rhombohedral Co9LaMg2 (R-3m) by PET-OMat-S (machine-learned potential) (remark: doubtful: the cell is unstable against strain in DFT) => shear modulus (Hill average) 39.62 GPa, Young's modulus (Hill average) 106.2 GPa, elastic constant C11 153.2 GPa, elastic constant C12 92.96 GPa, elastic constant C13 75.48 GPa, elastic constant C33 204.0 GPa
trigonal GaInPSb (11-20) (P3m1), slab thickness = 8.4 Å by r2SCAN+D3(BJ) (remark: doubtful: it includes the strain energy of another functional's geometry) => surface energy 0.36 J/m2
trigonal Ag2AuMg3 (P-3m1), neutral missing Mg atom (v_Mg) (next to 7 Ag and 1 Au), 36-atom host supercell by DFT-PBEsol => density of states within about 0.4 eV of the Fermi level 0.281 states/eV per atom
hexagonal Mo3Ti3Ge2Si (10-10) (P-62m), slab thickness = 18.1 Å by DFT-PBEsol => surface energy 2.29 J/m2
monoclinic MoTa2 (100) (C2/m), slab thickness = 4.0 Å by EAM (force field) => surface energy 2.49 J/m2
hexagonal PbAgLa (P63mc) by DFT-r2SCAN => computed band gap 0.00 eV
MgZn3STe3 (Pm) by DFT-r2SCAN => computed widest gap near the Fermi level 1.062 eV, computed gap between filled and empty levels 1.062 eV
hexagonal AlFe3Y2 (10-10) (P63/mmc), slab thickness = 4.5 Å by DFT-HSE06 => density of states within about 0.2 eV of the Fermi level 0.322 states/eV per atom, spin polarisation near the Fermi level 52.89 %, largest spin moment on one atom 2.989 μB
Pt3TeS4Se, neutral Se on the S site (Se_S) (site 2 of 2) in a sheet, 36-atom host supercell by DFT-HSE06 (remark: doubtful) => ionization energy 5.88 eV
hexagonal AlZr5 (P-62m) by PET-OMAD-S (machine-learned potential) => bulk modulus 95 GPa
rhombohedral InSbGeTe4 (R3m), 2D form, number of layers: 1 by rev-vdW-DF2 (remark: doubtful) => electron affinity 4.61 eV
tetragonal TaP (I41md), Br substituting for P (Br_P), substituted fraction x = 1/18 by DFT-HSE06 => computed gap between filled and empty levels 0.000 eV
6H-ZnS (P63mc), Hg substituting for Zn (Hg_Zn) (site 1 of 3), dopant: Hg, 16.7% by DFT-HSE06 => computed widest gap near the Fermi level 1.991 eV, computed gap between filled and empty levels 1.991 eV; vs measured: undoped ZnS (6H, P63mc): band gap = 3.84 eV
YHfSb, (100) film, about 8 Å thick (on the ordered crystal's own axes), with Lu for the outermost Y by DFT-PBEsol => mean distance to the nearest neighbour 3.011 Å, height between the outermost atoms 6.660 Å, distance from a replaced site to the nearest atom of the rest of the film 3.053 Å
Sr2RhAgN (P4/mmm) by DFT-PBEsol => computed band gap 0.00 eV
B3 MgSe, Ti substituting for Mg (Ti_Mg), substituted fraction x = 1/27 by r2SCAN50 => computed gap between filled and empty levels 5.305 eV, net spin moment of the cell 2 μB, largest spin moment on one atom 1.685 μB